Computed values

With r2SCAN, we obtain for SnCu5 [C2/m] (cell parameters taken from Pt5Sn) a ⟨d_NN⟩ of 2.712 Å and a mean bond length between the Cu site and its 12 nearest neighbours of 2.825 Å.
Calculations on AlGaAsSb [Pmm2] (-1.5% biaxial strain parallel to (001), zero out-of-plane strain) with r2SCAN yield a ⟨d_NN⟩ of 2.503 Å, a d_min(Ga–first shell) of 2.481 Å and a distance from Ga to its farthest first-shell neighbor of 2.596 Å.
Calculations on Zn2SSe [I-42d] (+1% biaxial strain parallel to (110), zero out-of-plane strain) with HSE06 yield a ⟨d_NN⟩ of 2.397 Å, a d_min(Zn–first shell) of 2.372 Å and a distance from Zn to its farthest first-shell neighbor of 2.480 Å.
Calculations on GeSi6C [P3m1] (+1.5% biaxial strain parallel to (0001), zero out-of-plane strain) with r2SCAN yield a ⟨d_NN⟩ of 2.236 Å, a d_min(Si–first shell) of 2.222 Å and a distance from Si to its farthest first-shell neighbor of 2.373 Å.
Calculations on Ga6P4AsSb [P3m1] (on the lattice of In6P4AsSb) with r2SCAN yield a ⟨d_NN⟩ of 2.578 Å and a mean bond length between the Ga site and its 4 nearest neighbours of 2.621 Å.
Calculations on SnSe2 (stannic selenide) [I-42d] (cell parameters taken from GeSe2) with r2SCAN yield a ⟨d_NN⟩ of 2.523 Å and a mean bond length between the Sn site and its 4 nearest neighbours of 2.523 Å.
Calculations on Ni2Lu3O6 [I4/mmm] (cell parameters taken from La3Ni2O6) with PBEsol yield a ⟨d_NN⟩ of 2.109 Å and a d_avg (Lu site to first-shell neighbours) of 2.361 Å.
With PBEsol, we obtain for IrV [P2_1/m] (cell parameters taken from NbIr) a ⟨d_NN⟩ of 2.538 Å and a mean bond length between the V site and its 12 nearest neighbours of 2.834 Å.
Calculations on Ga3NAs2 [P3m1] (+2.4% biaxial strain in the (10-10) plane, other dimensions held) with r2SCAN yield a ⟨d_NN⟩ of 2.215 Å, a d_min(Ga–first shell) of 1.962 Å and a distance from Ga to its farthest first-shell neighbor of 2.501 Å.
Calculations on PbFe2Ca3O9 [P-3m1] (cell parameters taken from Ba3Fe2PbO9) with r2SCAN yield a ⟨d_NN⟩ of 2.062 Å and a mean bond length between the Ca site and its 12 nearest neighbours of 2.835 Å.
With r2SCAN, we obtain for SnZrTiHf [P4mm] (cell parameters taken from HfTiNbSn) a ⟨d_NN⟩ of 2.916 Å and a mean bond length between the Zr site and its 14 nearest neighbours of 3.153 Å.
With HSE06, we obtain for YInNa2I6 [R3] (cell parameters taken from Na2InBiI6) a ⟨d_NN⟩ of 3.120 Å and a mean bond length between the Y site and its 6 nearest neighbours of 3.045 Å.
With r2SCAN, we obtain for Mo5W3 [P4/mmm] (cell parameters taken from W3Cr5) a ⟨d_NN⟩ of 2.571 Å and a d_avg (Mo site to first-shell neighbours) of 2.723 Å.
With r2SCAN, we obtain for Al2RhTi [P-6m2] (cell parameters taken from TiAgAl2) a ⟨d_NN⟩ of 2.679 Å and a mean bond length between the Rh site and its 12 nearest neighbours of 2.752 Å.
With r2SCAN, we obtain for Ru3WSi4 [R3] (shear strain of +0.75% between the [11-20] and [1-100] directions) a ⟨d_NN⟩ of 2.391 Å, a d_min(W–first shell) of 2.454 Å and a distance from W to its farthest first-shell neighbor of 2.896 Å.
Calculations on In3Zr [I4/mmm] (+2.4% biaxial strain parallel to (001), zero out-of-plane strain) with r2SCAN yield a ⟨d_NN⟩ of 3.081 Å, a d_min(In–first shell) of 3.081 Å and a distance from In to its farthest first-shell neighbor of 3.295 Å.